Computed values

| compound | symmetry | functional | phonon free energy F_ph(50 K) [meV per atom] | phonon free energy F_ph(100 K) [meV per atom] | phonon free energy F_ph(200 K) [meV per atom] | phonon free energy F_ph(298 K) [meV per atom] | phonon free energy F_ph(600 K) [meV per atom] | phonon free energy F_ph(1000 K) [meV per atom] |
|---|---|---|---|---|---|---|---|---|
| tetragonal Cu2MoSe4 | P-42m | r²SCAN+rVV10 | 30 | 25 | 4 | -28 | -168 | -414 |
| monoclinic Mn2Si(P2O7)2 | C2/c | r²SCAN+U | 97 | 96 | 88 | 74 | 2 | -144 |
| trigonal MgHgTe2 | P3m1 | r²SCAN+rVV10 | 20 | 11 | -20 | -62 | -237 | -527 |
| Ru2TiSi | Fm-3m | DFT (r2SCAN) | 46 | 45 | 34 | 15 | -87 | -279 |
| GeS | P21/m | r²SCAN+rVV10 | 33 | 30 | 11 | -18 | -149 | -382 |
| monoclinic divanadium trisulfate | C2/c | r²SCAN+U | 97 | 96 | 88 | 75 | 4 | -140 |
| Ba2Zr7O16 | R-3 | DFT (r2SCAN) | 63 | 62 | 54 | 37 | -49 | -220 |
| trigonal Cu2AlCrO4 | P-3m1 | r²SCAN+U | 74 | 72 | 64 | 49 | -30 | -189 |
| BaCaMgSbAs | Cmc21 | r²SCAN+rVV10 | 25 | 20 | -3 | -38 | -187 | -445 |
| CuAuIn2S4 | Fmm2 | DFT (r2SCAN) | 32 | 27 | 5 | -28 | -169 | -416 |
| cubic RhSbS | P213 | DFT (r2SCAN) | 39 | 37 | 23 | 0.0 | -115 | -326 |
| half-Heusler LuNiSb | F-43m | DFT (r2SCAN) | 26 | 22 | 1 | -31 | -173 | -421 |
| monoclinic Cs2CaThTe4 | P2/m | r²SCAN+rVV10 | 15 | 5 | -28 | -73 | -257 | -562 |
| rhombohedral cesium uranyl trinitrate | R-3c | DFT (r2SCAN) | 92 | 88 | 72 | 49 | -52 | -236 |
| monoclinic NiSnSbO6 | C2/c | r²SCAN+U | 68 | 66 | 58 | 42 | -42 | -209 |
| Tb2Te4O11 | C2/c | DFT (r2SCAN) | 61 | 58 | 46 | 26 | -72 | -259 |